compound & space group & case & method & remark & result \\
\hline
PtCo6CuAl8 & Pmmm, #47 & - & WC & - & N(E) within ~0.4 eV of E_F 0.431 states/eV per atom \\
MnFe2Co4Ni5 & Pmmm & +3.6% uniaxial strain along [001], other dimensions held & DFT (LDA) & - & N(E) within ~0.4 eV of E_F 1.204 states/eV per atom; DOS spin polarization near E_F -16.48 %; max. atomic spin moment m_s 2.629 μB \\
In6GaP5As2 & I4mm, #107 & under biaxial strain of +1.6% in the (001) plane & DFT-PBEsol & doubtful: the average over energy may be far from the value at the Fermi level itself, and can even change the other way & N(E) within ~0.4 eV of E_F 0.467 states/eV per atom \\
CoNi4Si10 & I4/mmm & +2% biaxial strain in the (001) plane, other dimensions held & DFT-PBE & - & N(E) within ~0.4 eV of E_F 0.269 states/eV per atom; energy difference ΔE with respect to the unstrained lattice 10.02 meV per atom; average of the two in-plane principal stresses (tension taken as positive) 5.882 GPa \\